Simulation summary

Crystal & System & Theory & Remark & Relaxation volume ΔV_rel [Å^3] & Strain derivative of the formation energy under tensile biaxial strain in the (110) plane [meV/%] & Formation energy change per unit tensile strain under [100] uniaxial stress [meV/%] \\
\hline
α-iron & substitutional Au impurity & RPBE & this method missed its lab check & 13.0 & -159 & -43 \\